{"compound": "pristine rutile GeO2(110) after substitution of 2 F for each of 5.6 O/nm²", "system": "removal of one surface atom as GeF4(g), 1.07 nm² cell", "method": "r²SCAN+rVV10", "remark": "not checked against measurements; an upper bound; sensitive to the slab's thickness", "E_removal (easiest site found, any ligands from the surface) [eV]": 4.51}
{"compound": "hexagonal 4H-SiC(11-20), initially bare, with O adsorbed at 7.5 per nm²", "system": "removal of one surface atom as SiO(g), 1.07 nm² cell", "method": "rev-vdW-DF2//r²SCAN+rVV10", "remark": "not checked against measurements; a rebuilt layer, which a real surface needn't reach; an upper bound", "E_removal (easiest site found, any ligands from the surface) [eV]": 5.17}